We ran r2SCAN on K2SrZn3F12 in R-3m, no. 166 and found that its site moments (Zn) is 0.22 μB.